First-principles data

Mg3Sc2Au2Zn (P-4m2), Ga substituting for Zn, 1 in 4 | DFT-HSE06 | electronic DOS in a window of about ±0.4 eV centered on the Fermi energy 0.381 states/eV per atom